Computed values

4H-SiC, (Cl<sub>C</sub>–Si<sub>C</sub>) defect complex, 4H polytype, charge +3, C1 symmetry, atom: the defect's Si, with 4 Si as neighbours
functional: DFT-r2SCAN
maximum eigenvalue of the atom's 3×3 on-site Hessian block (all other atoms frozen): 32.0 eV/Å²
on-site IFC (intermediate axis, other atoms fixed): 29.9 eV/Å²
on-site force constant along the softest direction (all other atoms fixed): 22.1 eV/Å²